Q: What does PBEsol ΔSCF on r2SCAN geometries give for a chlorine substitutional on selenium in 2H-WSe2 (P6_3/mmc) (2H polytype, at the measured lattice, charge +1, atom: W with 1 Cl at 2.47 Å and 5 Se at 2.51 to 2.53 Å, 2.5 Å from the defect) (remark: such values missed their lab check, which had only other elements)?
A: The ΔE_B(W 4f) relative to the perfect crystal is 0.61 eV.

Task: estimate the r2SCAN ΔSCF result for a hydrogen interstitial defect neighboring a hydrogen interstitial defect in tungstenite (WS2) (P6_3/mmc) (2H polytype, at the measured lattice, charge 0, atom: W with 6 S at 2.38 to 2.41 Å, 4.7 Å from the defect) (remark: such values missed their lab check, which had only other elements).
Answer: ΔE_B(W 4f) relative to the perfect crystal -0.03 eV, W 4f BE shift due to initial-state effects, relative to the perfect lattice -0.03 eV and final-state term of the W 4f CLS (referenced to the defect-free bulk) 0.00 eV

Task: estimate the PBEsol ΔSCF on r2SCAN geometries result for a W atom (bonded to 1 O at 2.04 Å and 10 W at 2.71 to 3.18 Å; bonded to the added O; 4.4 Å into the electrode from the electrode's outer plane) at interstitial O (3.5 Å into the electrode from the electrode's outer plane) in a stack of monoclinic HfO2(010) between W(110) electrodes with 5.6 more O per nm² (remark: atoms' shifts narrowly missed their lab check; one small model of the interface).
Answer: defect-induced shift in the W 4f binding energy of the same atom 0.17 eV, initial-state W 4f binding energy shift relative to the same atom in the defect-free structure 0.25 eV and final-state contribution to the W 4f core-level shift relative to the same atom without the defect -0.08 eV

Q: What does PBEsol ΔSCF on r2SCAN geometries give for a W atom (bonded to 1 O at 2.09 Å and 10 W at 2.73 to 3.23 Å; bonded to the added O; 3.1 Å into the electrode from the electrode's outer plane that the polarization points towards) at interstitial O (3.0 Å into the electrode from the electrode's outer plane that the polarization points towards) in a stack of metal–insulator–metal stack of o-Hf0.5Zr0.5O2 and two W(001) contacts, enriched in oxygen by 6.0 atoms per nm² (remark: atoms' shifts narrowly missed their lab check; one small model of the interface; the stack has a lower, rebuilt form)?
A: The defect-induced shift in the W 4f binding energy of the same atom is 0.28 eV, the initial-state W 4f binding energy shift relative to the same atom in the defect-free structure is 0.38 eV and the final-state contribution to the W 4f core-level shift relative to the same atom without the defect is -0.10 eV.

Task: estimate the r2SCAN ΔSCF on HSE06+D3(BJ) geometries result for a W atom (bonded to 5 Se at 2.49 to 2.54 Å and 1 W at 3.09 Å; 2.5 Å from the defect's centre; 3.1 Å into the monolayer WSe2 from the interface) at a Se vacancy (charge -1; spin moment 1 μB; 1.6 Å into the monolayer WSe2 from the interface) in a stack of non-crystalline HfO2 on top of a single WSe2 monolayer (remark: atoms' shifts narrowly missed their lab check; one small model of the interface; the mean of any spin-split line).
Answer: core-level W 4f binding-energy shift (relative to the mean line inside the monolayer WSe2 without the defect) -0.62 eV

Q: What does r2SCAN ΔSCF give for a tungsten interstitial defect in monoclinic HfO2 (P2_1/c) (charge +2, atom: W with 7 O at 2.05 to 2.32 Å and 3 Hf at 2.55 to 2.83 Å, part of the defect) (remark: such values missed their lab check, which had only other elements)?
A: The W 4f binding energy minus that of tungsten substituting for hafnium in charge state +2 is -4.28 eV, the initial-state contribution to the W 4f core-level shift relative to substitutional W on the Hf site in charge state +2 is -4.17 eV and the final-state relaxation contribution to the W 4f BE shift (reference: W on the Hf sublattice at charge +2) is -0.11 eV.

Task: estimate the r2SCAN ΔSCF result for a W atom (bonded to 13 W at 2.71 to 3.23 Å and 1 Al at 2.73 Å; bonded to the added Al; 2.2 Å into the electrode from the electrode's outer plane) at Al on W's site (in the electrode's outer plane) in a stack of W(110)/a-Al2O3/W(110) MIM structure with 6.2 added oxygen atoms per nm² (remark: atoms' shifts narrowly missed their lab check; one small model of the interface; the stack has a lower, rebuilt form; includes a wider rearrangement of the stack).
Answer: defect-induced shift in the W 4f binding energy of the same atom -0.17 eV

Q: What does r2SCAN ΔSCF give for a tungsten substitutional on hafnium neighboring a zirconium vacancy defect in ordered Hf0.5Zr0.5O2 (Pc) (polar orthorhombic phase, Hf and Zr in alternate (001) planes, charge -2, atom: W with 7 O at 1.78 to 2.58 Å, part of the defect) (remark: such values missed their lab check, which had only other elements)?
A: The W 4f binding energy minus that of tungsten substituting for hafnium in charge state +2 is -0.77 eV, the initial-state contribution to the W 4f core-level shift relative to substitutional W on the Hf site in charge state +2 is -0.91 eV and the final-state relaxation contribution to the W 4f BE shift (reference: W on the Hf sublattice at charge +2) is 0.14 eV.